First-principles data

Sc2S2Se in R-3m was studied in rVV10 (remark: without LO-TO splitting), where its maximum zone-center phonon frequency (no LO-TO splitting) equals 336 cm⁻¹.

Within HSE06+D3, orthorhombic Cl6 N1 S2 Sb1 in Immm, no. 71 (at 1 GPa) (remark: without LO-TO splitting) is found to have a maximum zone-center phonon frequency (no LO-TO splitting) of 1591 cm⁻¹.

Within PET-OMat-S (machine-learned potential), BeSn4SSe4 in R3m (on the lattice of BeZn4SSe4) (remark: without LO-TO splitting) is found to have a maximum zone-center phonon frequency (no LO-TO splitting) of 422 cm⁻¹.

hexagonal Sc1 Si6 Y2 in P6/mmm, no. 191 was studied in HSE06 (remark: without LO-TO splitting), where its maximum zone-center phonon frequency (no LO-TO splitting) equals 465 cm⁻¹.

Within PBEsol, tetragonal Nb2 V1 in I4/mmm, no. 139 (remark: without LO-TO splitting) is found to have a maximum zone-center phonon frequency (no LO-TO splitting) of 206 cm⁻¹.

CoCr2SnO6 in R3 was studied in MACE-MPA-0 (machine-learned potential) (remark: without LO-TO splitting), where its maximum zone-center phonon frequency (no LO-TO splitting) equals 645 cm⁻¹.

CuV2O6 in P-1 (+0.5% uniaxial strain along [001]) was studied in HSE06 (remark: without LO-TO splitting), where its maximum zone-center phonon frequency (no LO-TO splitting) equals 1041 cm⁻¹.

Within PBEsol, HfTaNb in I4mm (remark: without LO-TO splitting) is found to have a maximum zone-center phonon frequency (no LO-TO splitting) of 184 cm⁻¹.

Within PET-OMAD-S+D3(BJ) (machine-learned potential), montroydite (mercury(II) oxide) in Pnma, no. 62 (under biaxial strain of +2% in the (001) plane) (remark: without LO-TO splitting) is found to have a maximum zone-center phonon frequency (no LO-TO splitting) of 584 cm⁻¹.

rhombohedral Ba1 Pd1 Zn2 in R3m, no. 160 was studied in PBEsol (remark: without LO-TO splitting), where its maximum zone-center phonon frequency (no LO-TO splitting) equals 202 cm⁻¹.

Within EAM (force field), tetragonal Ag2 Cu1 Pd5 in I4/mmm, no. 139 (remark: without LO-TO splitting) is found to have a maximum zone-center phonon frequency (no LO-TO splitting) of 217 cm⁻¹.

Within HSE06, monoclinic Pb3 S4 Zn1 in C2/m, no. 12 (remark: doubtful: it relaxed to a cell whose proportions differ from the given one's by over 8%; without LO-TO splitting) is found to have a maximum zone-center phonon frequency (no LO-TO splitting) of 406 cm⁻¹.

Within PBEsol, tetragonal Cu2 Fe1 Ga4 in I4/mmm, no. 139 (under biaxial strain of -1% in the (100) plane) (remark: without LO-TO splitting) is found to have a maximum zone-center phonon frequency (no LO-TO splitting) of 306 cm⁻¹.

rhombohedral Li1 S3 Ta1 in R3c, no. 161 was studied in r2SCAN (remark: without LO-TO splitting), where its maximum zone-center phonon frequency (no LO-TO splitting) equals 464 cm⁻¹.

cubic Ni5 V1 in F-43m, no. 216 (in the ZrNi₅ lattice) was studied in HSE06 (remark: without LO-TO splitting), where its maximum zone-center phonon frequency (no LO-TO splitting) equals 378 cm⁻¹.

Within MACE-MPA-0 (machine-learned potential), rhombohedral Co1 Nb2 Ru3 in R-3m, no. 166 (in the Nb₂Fe₃Co lattice) (remark: without LO-TO splitting) is found to have a maximum zone-center phonon frequency (no LO-TO splitting) of 467 cm⁻¹.

Within MACE-MPA-0 (machine-learned potential), γ′-trinickel aluminide in Pm-3m, no. 221 (under biaxial strain of -0.8% in the (001) plane) (remark: without LO-TO splitting) is found to have a maximum zone-center phonon frequency (no LO-TO splitting) of 308 cm⁻¹.

BaIn2 in Imma was studied in PBEsol (remark: without LO-TO splitting), where its maximum zone-center phonon frequency (no LO-TO splitting) equals 141 cm⁻¹.

Within r2SCAN, ZnO2 in Pa-3 (+1% biaxial strain in the (001) plane) (remark: without LO-TO splitting) is found to have a maximum zone-center phonon frequency (no LO-TO splitting) of 877 cm⁻¹.

Within r2SCAN, trigonal Al1 B2 N3 in P3m1, no. 156 (under biaxial strain of +1% in the (11-20) plane) (remark: without LO-TO splitting) is found to have a maximum zone-center phonon frequency (no LO-TO splitting) of 1152 cm⁻¹.

Within r2SCAN, cubic Rh1 Sb1 Zr1 in F-43m, no. 216 (remark: without LO-TO splitting) is found to have a maximum zone-center phonon frequency (no LO-TO splitting) of 207 cm⁻¹.

Within PBEsol, cubic Cr1 Mo1 V2 in F-43m, no. 216 (under biaxial strain of -1.5% in the (001) plane) (remark: without LO-TO splitting) is found to have a maximum zone-center phonon frequency (no LO-TO splitting) of 326 cm⁻¹.

monoclinic cobalt diarsenide (CoAs₂) in P2₁/c, no. 14 (-0.5% uniaxial deformation along [010]) was studied in r2SCAN (remark: without LO-TO splitting), where its maximum zone-center phonon frequency (no LO-TO splitting) equals 326 cm⁻¹.

tetragonal Al1 Ge1 Pd5 in P4/mmm, no. 123 was studied in PBEsol (remark: without LO-TO splitting), where its maximum zone-center phonon frequency (no LO-TO splitting) equals 258 cm⁻¹.